Computed values

compound, case, functional, remark, result
a shorted capacitor of wurtzite Al0.67Sc0.33N (0001) on Mo(110) and under Ti-ended TiN(111), "8 cation planes thick, ordered alloy with zigzag chains of the rarer cation, bcc Mo and rock-salt TiN strained to fit the film, abrupt single-domain model, at the top electrode", PBEsol with a finer k-mesh on r²SCAN+rVV10 geometries, the same calculation in r2SCAN+rVV10 missed its lab check; the top electrode is strained by up to 5.6%; includes any change in the interface's bonding, change in electron Schottky barrier height on polarization reversal (P away from minus toward the electrode) -0.98 eV
a shorted capacitor of polar (Pca21) Hf0.5Zr0.5O2 (001) between Si-ended CoSi2(001) electrodes, "8 cation planes thick, ordered alloy, fluorite-type CoSi2 strained to fit the film, abrupt single-domain model, polarization counted from cubic fluorite, with 1/2 O removed and 1/2 F added for each outermost cation at its top interface, at the top electrode", PBEsol with a finer k-mesh on r²SCAN+rVV10 geometries, the same calculation in r2SCAN+rVV10 missed its lab check; the electrode is strained by up to 5.1%; includes any change in the interface's bonding, change in electron Schottky barrier height on polarization reversal (P away from minus toward the electrode) -0.66 eV
ferroelectric Pca2_1 Hf0.5Zr0.5O2(001) film sandwiched between Ti-terminated TiN(111) electrodes under short-circuit conditions, "8 cation planes thick, ordered alloy, rock-salt TiN strained to fit the film, abrupt single-domain model, polarization counted from cubic fluorite, with 1/2 F added for each outermost cation at its top interface, at the top electrode", RPBE on r²SCAN+rVV10 geometries, the same calculation in r2SCAN+rVV10 missed its lab check; sensitive to spin; includes any change in the interface's bonding, change in electron Schottky barrier height on polarization reversal (P away from minus toward the electrode) -0.12 eV
"MFM capacitor at V = 0 (film: Pca21 Hf0.5Zr0.5O2 (001), both electrodes: W (110))", "8 cation planes thick, ordered alloy, bcc W strained to fit the film, abrupt single-domain model, polarization counted from cubic fluorite, with 1/6 O added for each outermost cation at its top interface, at the bottom electrode", PBEsol on r²SCAN+rVV10 geometries, the same calculation in r2SCAN+rVV10 missed its lab check; includes any change in the interface's bonding, change in electron Schottky barrier height on polarization reversal (P away from minus toward the electrode) -0.42 eV
a shorted capacitor of wurtzite Al0.67Sc0.33N (0001) between Ti-ended TiN(111) electrodes, "8 cation planes thick, ordered alloy with zigzag chains of the rarer cation, rock-salt TiN strained to fit the film, abrupt single-domain model, with Sc in place of all the outermost cations at its top interface, at the top electrode", PBEsol with a finer k-mesh on r²SCAN+rVV10 geometries, "the same calculation in r2SCAN+rVV10 missed its lab check; the electrode is strained by up to 5.6%; carriers spilled into the film in r2SCAN+rVV10, so barriers and fields reflect a pinned band edge, not the interface; includes any change in the interface's bonding", change in electron Schottky barrier height on polarization reversal (P away from minus toward the electrode) -1.76 eV
"MFM capacitor at V = 0 (film: Pca21 ZrO2 (111), both electrodes: Ru (0001))", "6 cation planes thick, hcp Ru strained to fit the film, abrupt single-domain model, polarization counted from cubic fluorite, with 1/2 O added for each outermost cation at its top interface, at the top electrode", LDA on r²SCAN+rVV10 geometries, the same calculation in r2SCAN+rVV10 missed its lab check; includes any change in the interface's bonding, change in electron Schottky barrier height on polarization reversal (P away from minus toward the electrode) -0.10 eV
short-circuited TiC(111)/Ga0.67Sc0.33N(0001)/TiC(111) capacitor with a wurtzite film and Ti-terminated electrodes, "8 cation layers thick, ordered alloy with zigzag minority-cation chains, rock-salt TiC strained to match the film, single domain", PBEsol with a finer k-mesh on r²SCAN+rVV10 geometries, "the same calculation in r2SCAN+rVV10 missed its lab check; the electrode is strained by up to 6.3%; an interface reacted; rough, as the potential in the film isn't linear; includes any change in the interface's bonding", change in electron Schottky barrier height on polarization reversal (P away from minus toward the electrode) 0.41 eV
a shorted capacitor of polar (Pca21) Hf0.5Zr0.5O2 (111) between Ir(111) electrodes, "6 cation planes thick, ordered alloy, fcc Ir strained to fit the film, abrupt single-domain model, polarization counted from cubic fluorite, with 1/2 N added for each outermost cation at its top interface, at the top electrode", r²SCAN+rVV10, this method missed its lab check; includes any change in the interface's bonding, change in electron Schottky barrier height on polarization reversal (P away from minus toward the electrode) 0.53 eV; effective screening length λ_eff 0.078 Å
short-circuited Cr(001)/PbZr0.5Ti0.5O3(001)/Cr(001) capacitor with a tetragonal P4mm film, "17 cation planes thick, ending in PbO, ordered alloy, bcc Cr strained to fit the film, abrupt single-domain model", r²SCAN+rVV10, "this method missed its lab check; sensitive to spin; a band edge is near the Fermi level in r2SCAN+rVV10, so carriers may spill into the film; electrons in the film probably pin an interface's barrier; includes any change in the interface's bonding", change in electron Schottky barrier height on polarization reversal (P away from minus toward the electrode) -0.21 eV
"MFM capacitor at V = 0 (film: Pca21 ZrO2 (001), both electrodes: W (110))", "8 cation planes thick, bcc W strained to fit the film, abrupt single-domain model, polarization counted from cubic fluorite, with 1/2 H added for each outermost cation at its top interface, at the top electrode", PBEsol on r²SCAN+rVV10 geometries, the same calculation in r2SCAN+rVV10 missed its lab check; includes any change in the interface's bonding, change in electron Schottky barrier height on polarization reversal (P away from minus toward the electrode) -0.17 eV
"MFM capacitor at V = 0 (film: Pca21 HfO2 (001), both electrodes: W (110))", "8 cation planes thick, bcc W strained to fit the film, abrupt single-domain model, polarization counted from cubic fluorite, with 1/2 O added for each outermost cation at its top interface, at the bottom electrode", r²SCAN+rVV10, this method missed its lab check; includes any change in the interface's bonding, change in electron Schottky barrier height on polarization reversal (P away from minus toward the electrode) -0.50 eV; effective screening length λ_eff -0.038 Å
a shorted capacitor of wurtzite Al0.86B0.14N (0001) between Ru(0001) electrodes, "8 cation planes thick, ordered alloy with zigzag chains of the rarer cation, hcp Ru strained to fit the film, single domain", PBEsol on r²SCAN+rVV10 geometries, the same calculation in r2SCAN+rVV10 missed its lab check; an interface reacted; includes any change in the interface's bonding, change in electron Schottky barrier height on polarization reversal (P away from minus toward the electrode) -0.63 eV
a shorted capacitor of polar (Pca21) Hf0.5Zr0.5O2 (001) between O-ended IrO2(100) electrodes, "8 cation planes thick, ordered alloy, rutile IrO2 strained to fit the film, abrupt single-domain model, polarization counted from cubic fluorite, with 1/2 N added for each outermost cation at its top interface, at the top electrode", spin-polarized r²SCAN+rVV10 on geometries relaxed without spin, the same calculation in r2SCAN+rVV10 missed its lab check; an electrode reconstructed; includes any change in the interface's bonding, change in electron Schottky barrier height on polarization reversal (P away from minus toward the electrode) 0.25 eV
(0001)-oriented wurtzite-type Al0.86Sc0.14N between Mo-terminated MoN(0001) electrodes at zero bias, "8 cation layers, cation-ordered alloy with the minority species in zigzag chains, NiAs-structured MoN strained into lattice match with the film, sharp-interface monodomain model", r²SCAN+rVV10, this method missed its lab check; includes any change in the interface's bonding, change in electron Schottky barrier height on polarization reversal (P away from minus toward the electrode) -0.59 eV; effective screening length λ_eff -0.021 Å
short-circuited Ag(001)/wurtzite AlN(0001)/Ag(001) capacitor, "thickness = 8 cation planes, misfit strain applied to the fcc Ag electrodes, abrupt interfaces and a single domain assumed", PBEsol on r²SCAN+rVV10 geometries, the same calculation in r2SCAN+rVV10 missed its lab check; the electrode is strained by up to 7.0%; an electrode reconstructed; includes any change in the interface's bonding, change in electron Schottky barrier height on polarization reversal (P away from minus toward the electrode) 1.37 eV
polar Pca2_1 Hf0.5Zr0.5O2(001) slab between two RuAl(110) electrodes held at the same potential, "8 cation planes thick, ordered alloy, CsCl-type RuAl strained to fit the film, abrupt single-domain model, polarization counted from cubic fluorite, with 1/2 O removed and 1/2 N added for each outermost cation at its top interface, at the top electrode", spin-polarized r²SCAN+rVV10 on geometries relaxed without spin, the same calculation in r2SCAN+rVV10 missed its lab check; includes any change in the interface's bonding, change in electron Schottky barrier height on polarization reversal (P away from minus toward the electrode) -0.02 eV